Computed values

interstitial O near the interface of amorphous Al2O3 on amorphous InGaZn4O7, 4.4 Å into the amorphous Al2O3 from interface 1, bonded to 3 Al at charge +2, bonded to 4 Al at charge -2
functional: hybrid DFT (HSE06)
remark: one site in one model; a metastable level; the defect moves or rebonds away from this site; this method missed its lab check
transition level above valence band of amorphous InGaZn4O7 (0/-1): 2.31 eV
transition level below conduction band of amorphous InGaZn4O7 (0/-1): 0.17 eV
transition level above valence band of amorphous Al2O3 (0/-1): 2.28 eV
transition level below conduction band of amorphous Al2O3 (0/-1): 3.16 eV

oxygen vacancy with incorporated sulfur near the interface between amorphous HfO2 and the amorphous InGaZn4O7 beneath it, depth in a-HfO2 = 0.2 Å, relative to interface 1
functional: TASK
remark: one site in one model; the passivant doesn't stay bonded at the defect; the defect moves or rebonds away from this site; includes a wider rearrangement of the stack; an unsure charge correction; its depth differs with its charge; the same calculation in HSE06 missed its lab check
transition level above valence band of amorphous InGaZn4O7 (+6/+4): 1.57 eV